Computed values

A neutral Se-site vacancy in AsInSe (space group P3m1) (Se-rich) was studied in r2SCAN, where its defect formation energy equals 1.88 eV.
A neutral Pd-site vacancy in Pd12Si7Sr2 (space group P-6) (Pd-rich) was studied in r2SCAN, where its defect formation energy equals 1.79 eV.
A neutral O-site vacancy in nickel orthovanadate (space group Cmce) (O-rich) was studied in r2SCAN, where its defect formation energy equals 4.47 eV.
A neutral In-site vacancy in AgInSSe (space group I212121) (In-rich) was studied in r2SCAN, where its defect formation energy equals 4.04 eV.
Within r2SCAN+rVV10, a neutral S-site vacancy in Pb2S4Zr (space group Pbam) (S-rich) is found to have a defect formation energy of 2.79 eV.
Within r2SCAN+D4, a neutral Te-site vacancy in Bi4GeTe7 (space group P-3m1) (Te-rich) is found to have a defect formation energy of 1.56 eV.
Within r2SCAN, a neutral Sr vacancy in SrAg (space group Pnma) (Sr-rich) is found to have a defect formation energy of 1.90 eV.
A neutral O-site vacancy in Ba2O5V2 (space group P4/mmm) (O-rich) was studied in r2SCAN, where its defect formation energy equals 4.15 eV.
Within r2SCAN+rVV10, a neutral Ag-site vacancy in AgPbSbTe3 (space group Imm2) (Ag-rich) is found to have a defect formation energy of 0.22 eV.
A neutral O-site vacancy in BiMnO5V (space group P-1) (O-rich) was studied in r2SCAN, where its defect formation energy equals 3.78 eV.
A neutral N vacancy in DyHfN2 (space group R-3m) (N-rich) was studied in r2SCAN, where its defect formation energy equals 4.45 eV.
Within r2SCAN+rVV10, a neutral Ga vacancy in Ba2Ga3Ge (space group Pmm2) (Ga-rich) is found to have a defect formation energy of 1.35 eV.
A neutral Se-site vacancy in spinel CdSe4Y2 (Se-rich) was studied in r2SCAN+rVV10, where its defect formation energy equals 3.66 eV.
Within r2SCAN+rVV10, a neutral Tl-site vacancy in Sm2TeTl (space group R-3m) (Tl-rich) is found to have a defect formation energy of 1.85 eV.
Within HSE06, a neutral O-site vacancy in Nb4O15Sr5 (space group P-3c1) (O-rich) is found to have a defect formation energy of 5.95 eV.
Within r2SCAN, a neutral Ba-site vacancy in barium monofluorophosphate (space group P21/c) (Ba-rich) is found to have a defect formation energy of 12.08 eV.